Calculated properties

DFT (r2SCAN) gives Ag$_{2}$Sc$_{2}$Tc in I4/mmm a mean atomic volume of 18.0 Å3/atom.
hybrid DFT (HSE06) gives AsGa$_{3}$O$_{7}$ in R3m a net magnetization of 0.00 Bohr magnetons per atom.
PBEsol, quasi-harmonic to first order gives NaLuPd6O8 in Pm-3 a PBEsol mean coefficient of linear thermal expansion (CLTE) between 300 and 1000 K of 8.9 10⁻⁶/K, a direction-averaged linear CTE at room temperature from PBEsol of 7.4 10⁻⁶/K, a mode-averaged Grüneisen parameter at room temperature calculated with the PBEsol functional of 1.39 and a thermal pressure coefficient αK_T at room temperature (PBEsol) of 3.95 MPa/K.
the Bethe-Salpeter equation (on r2SCAN's bands) predicts that BrO$_{3}$Rb$_{3}$Sn$_{2}$ in P$\bar{3}$m1 has a lowest singlet exciton binding energy from the Bethe–Salpeter equation of 0.517 eV, an energy of the first bright exciton relative to the lowest singlet exciton of 0.000 meV, an E(first non-dark singlet) − E(S$_{1}$) of 0.000 meV, a total oscillator strength of the lowest bright exciton of 2.80 per nm³, a lowest bright exciton oscillator strength for optimally polarised light of 4.2 per nm³ and a singlet–triplet energy gap ΔE$_{ST}$ of 422.1 meV.